Computed values

When MgGeTeO6 (P42nm) is calculated with r2SCAN, the crystallographic density D_x is 5.75 g/cm3, the energy relative to competing phases is 6 meV per atom and the energy of cohesion is 4.55 eV atom⁻¹.
When trechmannite (AgAsS2) is calculated with r2SCAN+rVV10, the crystallographic density D_x is 4.82 g/cm3, the energy relative to competing phases is -15 meV per atom and the energy of cohesion is 3.27 eV atom⁻¹. Experimentally, AgAsS2 (R-3) has a density of 4.7 g/cm³ (trechmannite).
When CaAl4O7 (C2/c) (temperature: 600, mass of: Ca, mass: 10.0) is calculated with Boltzmann equation in r2SCAN, with Ca's mass set to 10, the relative coherence contribution to the lattice thermal conductivity at 600 K (BTE, r2SCAN, one element's mass changed) is 18.51 %, the relative weight of four-phonon processes in the scattering of heat-conducting phonons at 600 K after changing the mass of one atomic species (r2SCAN Boltzmann transport) is 13.4 %, the mean free path Λ_50 at which the normalized cumulative κ_lat reaches 0.5 (r²SCAN BTE, one element's mass modified, T = 600 K) is 11.7 nm, the κ_L along a at 600 K (BTE, r2SCAN, one element's mass modified) is 5.73 W/mK, the phonon thermal conductivity along the b axis at T = 600 K from r²SCAN Boltzmann transport calculations with the mass of one atomic species modified is 5.17 W/mK and the κ_L along c at 600 K (r2SCAN BTE, mass of one atomic species changed) is 7.94 W/mK.
We ran r2SCAN on rhombohedral Ir2Ba3O9 (R-3m) and found that its crystallographic density D_x is 7.98 g/cm3, its energy relative to competing phases is 10 meV per atom and its energy of cohesion is 5.18 eV atom⁻¹.
We ran r2SCAN on orthorhombic lutetium disilicide (LuSi2) (Cmcm) and found that its computed energy band gap is 0.00 eV.
When CaV5O7 (P21) is calculated with r2SCAN+U, the net spin moment is 0.00 μB per atom.
We ran phonons at Γ and the response to a field (r2SCAN+rVV10) on orthorhombic TiGeTe4 (Cmc2_1) and found that its static dielectric constant ε_s (AMSET input) is 20.7 and its ħω_po is 15 meV.
We ran HSE06 on K3SbTe3 (P213) and found that its computed minimum vertical gap between the valence and conduction bands is 2.42 eV.
We ran r2SCAN on monoclinic FeNdGe2 (010) (P2_1/m) and found that its work function is 4.05 eV.
When cubic SnH6S2Cl6 (P2_13) is calculated with HSE06, the computed minimum vertical gap between the valence and conduction bands is 3.87 eV.
When monoclinic monocalcium aluminate (CaAl2O4) (P2_1) is calculated with HSE06, the computed energy band gap is 6.01 eV.
We ran PBEsol, from the Fermi surface on Sc2NiGe (P21/m) and found that its average plasma frequency ω_p is 1.91 eV.
We ran r2SCAN on hexagonal Sr3CoC3N3 (21-30) (P6_3/m) (non-spin-polarized) and found that its γ_surf is 0.68 J/m2.
When tetragonal Ag6Ba2As5 (I4/mmm) is calculated with r2SCAN, the ΔH_f is -0.43 eV atom⁻¹.
We ran r2SCAN on monoclinic bismuth dioxide (BiO2) (C2/c) and found that its r2SCAN electronic dielectric constant is 6.08.
We ran Boltzmann equation in r2SCAN, with Hg's mass set to 50 on rhombohedral Cd2HgO3 (R-3m) (temperature: 300, mass of: Hg, mass: 50.0) and found that its relative coherence contribution to the lattice thermal conductivity at 300 K (BTE, r2SCAN, one element's mass changed) is 5.05 %, its relative weight of four-phonon processes in the scattering of heat-conducting phonons at 300 K after changing the mass of one atomic species (r2SCAN Boltzmann transport) is 9.1 %, its mean free path Λ_50 at which the normalized cumulative κ_lat reaches 0.5 (r²SCAN BTE, one element's mass modified, T = 300 K) is 30.8 nm, its κ_L along a at 300 K (BTE, r2SCAN, one element's mass modified) is 5.66 W/mK, its phonon thermal conductivity along the b axis at T = 300 K from r²SCAN Boltzmann transport calculations with the mass of one atomic species modified is 5.66 W/mK and its κ_L along c at 300 K (r2SCAN BTE, mass of one atomic species changed) is 7.90 W/mK.
When cubic trimanganese silicide (Mn3Si) (Pm-3n) is calculated with r2SCAN, the crystallographic density D_x is 6.28 g/cm3, the energy relative to competing phases is 111 meV per atom, the energy of cohesion is 3.76 eV atom⁻¹ and the electronic DOS g(E_F) is 0.64 per eV per atom. As measured, Mn3Si (β) has a density of 6.6 g/cm³ (high-temperature form).
When B2 ZnMn (Pm-3m) is calculated with r2SCAN, the net spin moment is 0.00 μB per atom.
We ran r2SCAN on double perovskite strontium magnesium tungstate (I4/m) and found that its high-frequency dielectric constant is 4.05, its minimum optical phonon frequency at q = 0 is 26 1/cm and its highest phonon frequency at Γ with the non-analytical term correction is 853 1/cm.
When orthorhombic AlIn2N3 (Cmc2_1) is calculated with DD-RSH-CAM with spin-orbit coupling, the computed energy band gap is 2.31 eV.
We ran r2SCAN+rVV10 on monoclinic Zr4AsTe5 (C2/m) and found that its ω_p,a is 2.10 eV, its plasma frequency along the b axis is 3.23 eV, its ħω_p,c is 1.27 eV and its largest plasma energy ħω_p along any direction is 3.23 eV.
We ran r2SCAN on Sc2NS (P63/mmc) and found that its volume per atom is 14.3 Å^3/atom.
When tetragonal Mn2SrP2 (I4/mmm) (temperature: 300, mass of: Sr, mass: 137.3) is calculated with Boltzmann equation in r2SCAN, with Sr's mass set to 137.3 (remark: without scattering by spins), the average lattice thermal conductivity at 300 K (BTE, r2SCAN) with the atomic mass of one element changed is 4.51 W/mK, the largest eigenvalue of κ_lat (r2SCAN, phonon BTE, T = 300 K, one element's mass altered) is 5.48 W/mK, the r2SCAN BTE phonon thermal conductivity κ_ph in the direction of poorest heat conduction at 300 K, with one element assigned a different mass is 2.55 W/mK, the r2SCAN-BTE phonon thermal conductivity anisotropy factor (highest/lowest direction) at 300 K after changing the atomic mass of one element is 2.15, the isotopically pure average lattice thermal conductivity at 300 K (r2SCAN, BTE, one element's mass changed) is 4.52 W/mK and the κ_L along a at 300 K (BTE, r2SCAN, one element's mass modified) is 5.48 W/mK.
We ran r2SCAN on the (021) surface of Sr2ZnSbP (Cmc21) and found that its γ_surf is 0.62 J/m2.